Calculated properties

Compound; Symmetry; System; Theory; Remark; Result
RbTaP2O8; No. 12; uniaxial strain ε = +0.5% along [001]; HSE06; doubtful; mean electron effective mass 1.11 m_e
Na2HCl; No. 123; -; PET-OMAD-S (machine-learned potential); -; bulk modulus 24 GPa
hydrogen fluoride (HF); No. 225; at 1.5 GPa; r2SCAN-L; -; median energy of the optical transitions 7.610 eV
cobalt bismuth chromium oxide CoBi2CrO6; No. 2; -; r2SCAN; -; largest spin moment on one atom 2.970 μB